According to RPBE, Co(0001) with Zr in a quarter of its top layer (remark: the added element's arrangement is assumed) has an ε_d − E_F of surface-layer Zr of 0.72 eV.